{"formula": "ZrTi3O8", "sg": "C222", "case": "+3% uniaxial strain along [001], other dimensions held", "xc": "LDA", "remark": "doubtful", "hole conductivity effective mass (directional harmonic mean) [m₀]": 2.439}
{"formula": "orthorhombic ordered Hf₀.₇₅Zr₀.₂₅O₂", "sg": "Amm2, #38", "case": "uniaxial strain ε = +1.6% along [100]", "xc": "r²SCAN+rVV10", "remark": "doubtful", "hole conductivity effective mass (directional harmonic mean) [m₀]": 1.196}
{"formula": "BaSrHf2O6", "sg": "P4/mmm", "case": "-1.6% biaxial strain in the (110) plane", "xc": "PBE", "hole conductivity effective mass (directional harmonic mean) [m₀]": 1.163}
{"formula": "PbCaTi2O6", "sg": "P4/mmm", "xc": "r²SCAN", "hole conductivity effective mass (directional harmonic mean) [m₀]": 0.495}
{"formula": "hexagonal ReSr₃H₇", "sg": "P6₃/mmc, #194", "case": "uniaxial strain ε = +1.5% along [0001]", "xc": "AM05", "hole conductivity effective mass (directional harmonic mean) [m₀]": 2.240}
{"formula": "cubic barium metatitanate", "xc": "PBE", "remark": "doubtful", "hole conductivity effective mass (directional harmonic mean) [m₀]": 1.148}
{"formula": "trigonal AlGaBN₃", "sg": "P3m1, #156", "xc": "LDA", "hole conductivity effective mass (directional harmonic mean) [m₀]": 0.581}
{"formula": "γ-Si3N4", "sg": "Fd-3m", "case": "+0.8% biaxial strain in the (110) plane", "xc": "BLYP", "remark": "doubtful", "hole conductivity effective mass (directional harmonic mean) [m₀]": 0.754}
{"formula": "trigonal Hf₃SnO₈", "sg": "P3m1, #156", "case": "(0001) in-plane biaxial strain of +1.6%", "xc": "LDA", "remark": "doubtful", "hole conductivity effective mass (directional harmonic mean) [m₀]": 1.711, "strain energy per atom [meV atom⁻¹]": 3.879}
{"formula": "tetragonal Ti₂ZrPb₃O₉", "sg": "P4mm, #99", "case": "uniaxial strain ε = +0.8% along [001]", "xc": "PBE", "hole conductivity effective mass (directional harmonic mean) [m₀]": 0.637, "strain energy per atom [meV atom⁻¹]": 0.028, "tension-positive uniaxial stress [GPa]": 0.141}
{"formula": "PbAl2ZrO6", "sg": "I-42m", "xc": "LDA", "hole conductivity effective mass (directional harmonic mean) [m₀]": 0.749}
{"formula": "trigonal ordered WS₀.₇₅Se₁.₂₅", "sg": "P3m1, #156", "case": "(0001) in-plane biaxial strain of -1%", "xc": "GFN1-xTB (tight binding)", "remark": "doubtful: it relaxed to a cell whose proportions differ from the given one's by over 8%", "hole conductivity effective mass (directional harmonic mean) [m₀]": 0.806, "strain energy per atom [meV atom⁻¹]": 2.526, "direction-averaged in-plane stress σ_ip (positive for tension) [GPa]": -2.263}
{"formula": "LaNbO4", "sg": "P-4m2", "xc": "PBEsol", "hole conductivity effective mass (directional harmonic mean) [m₀]": 6.147}
{"formula": "monoclinic lithium zirconium oxide", "sg": "C2/c, #15", "xc": "GLLB-SC", "remark": "doubtful", "hole conductivity effective mass (directional harmonic mean) [m₀]": 1.876}
{"formula": "trigonal ordered ZnSe₀.₅Te₀.₅", "sg": "P3m1, #156", "xc": "WC", "hole conductivity effective mass (directional harmonic mean) [m₀]": 0.161}
{"formula": "SnGeSeTe", "sg": "Pmn21", "case": "+0.75% uniaxial strain along [100]", "xc": "GLLB-SC", "hole conductivity effective mass (directional harmonic mean) [m₀]": 0.200}
{"formula": "trigonal AlGaNP", "sg": "P3m1, #156", "xc": "LAK", "remark": "doubtful: the gap is so narrow that the bands may be inverted", "hole conductivity effective mass (directional harmonic mean) [m₀]": 0.342}
{"formula": "Zn3SSe2", "sg": "P3m1", "case": "+0.5% uniaxial strain along [1-100]", "xc": "PBEsol", "hole conductivity effective mass (directional harmonic mean) [m₀]": 0.258, "strain energy per atom [meV atom⁻¹]": 0.106, "tension-positive uniaxial stress [GPa]": 0.416}
{"formula": "WSSe", "sg": "P-6m2", "case": "+1% biaxial strain in the (0001) plane", "xc": "r²SCAN", "hole conductivity effective mass (directional harmonic mean) [m₀]": 0.643}
{"formula": "hexagonal Li₃Cl₂Br", "sg": "P-6m2, #187", "xc": "MS2", "hole conductivity effective mass (directional harmonic mean) [m₀]": 0.858}
{"formula": "LiCaAlF6", "sg": "P-31c", "case": "+0.75% biaxial strain in the (0001) plane", "xc": "LDA", "remark": "doubtful", "hole conductivity effective mass (directional harmonic mean) [m₀]": 7.180}
{"formula": "rhombohedral lead silicofluoride", "sg": "R-3, #148", "case": "(10-10) in-plane biaxial strain of -0.5%", "xc": "PBEsol", "remark": "doubtful", "hole conductivity effective mass (directional harmonic mean) [m₀]": 4.292}
{"formula": "orthorhombic ordered Sn₀.₅Ge₀.₅S", "sg": "Pmn2₁, #31", "xc": "LDA", "hole conductivity effective mass (directional harmonic mean) [m₀]": 0.307}
{"formula": "Mg3NiO4", "sg": "Pm-3m", "xc": "PBEsol", "remark": "doubtful", "hole conductivity effective mass (directional harmonic mean) [m₀]": 0.796}